First-principles data

| formula | case | method | remark | solute segregation energy, referenced to a substitutional site in bulk MoSi2 (negative values favour segregation) [eV] |
|---|---|---|---|---|
| Ti on the Si site at the (112)[1-10] symmetric tilt grain boundary in C11b MoSi2 | solute on the roomiest Si site, 0.82 nm² of boundary per solute atom | r2SCAN | not checked against measurements | -0.34 |